Calculated properties

## Ba8Sr6Ir (R-3)
r2SCAN results
energy of formation: -0.07 eV/atom

## cubic Bi$_{5}$Se$_{8}$ (F$\bar{4}$3m)
PET-OMat-S (machine-learned potential) results
energy of formation: -0.29 eV/atom

## rhombohedral ordered InTe$_{0.5}$Se$_{0.5}$ (R$\bar{3}$m)
PBEsol results
energy of formation: -0.36 eV/atom

## Ti4MoWCr6 (I4/mmm)
SCAN results
remark: doubtful: it includes the strain energy of another functional's geometry
energy of formation: 0.06 eV/atom

## Co2NiTe6 (P-31m)
r²SCAN+rVV10 results
energy of formation: -0.21 eV/atom

## monoclinic TiHf$_{4}$SSe$_{9}$ (Cm)
PET-OMAD-S+D3(BJ) (machine-learned potential) results
energy of formation: -1.30 eV/atom

## Sr3CaAl4O10 (P1)
SevenNet-0 (machine-learned potential) results
energy of formation: -2.99 eV/atom

## triclinic Sn$_{2}$Pb$_{5}$S$_{7}$ (P$\bar{1}$)
rev-vdW-DF2 results
remark: doubtful: it includes the strain energy of another functional's geometry
energy of formation: -0.64 eV/atom

## hexagonal TaHfB$_{4}$ (P6/mmm)
SevenNet-l3i5 (machine-learned potential) results
energy of formation: -0.86 eV/atom

## M-fergusonite NbLuO$_{4}$
HSE06 results
energy of formation: -3.26 eV/atom

## orthorhombic Ni$_{2}$CaP$_{4}$ (Fddd)
WC results
remark: doubtful: it includes the strain energy of another functional's geometry
energy of formation: -0.67 eV/atom

## rhombohedral ordered Hf$_{0.75}$Ti$_{0.25}$Te$_{2}$ (R$\bar{3}$m), 2D form, 1L
PET-OMat-S (machine-learned potential) results
remark: doubtful: it includes the strain energy of another functional's geometry
energy of formation: -0.79 eV/atom

## triclinic Mo$_{3}$TaTi$_{4}$C$_{6}$ (P1)
HSE06 results
energy of formation: -0.65 eV/atom

## tetragonal AlAg$_{4}$Sc$_{5}$ (P4/mmm)
PBEsol results
energy of formation: -0.34 eV/atom

## tetragonal Ga$_{4}$NPAs$_{2}$ (I$\bar{4}$2m)
mBEEF results
energy of formation: -0.33 eV/atom

## tetragonal La$_{5}$As$_{4}$S (I4/mmm)
PET-OMat-S (machine-learned potential) results
energy of formation: -1.70 eV/atom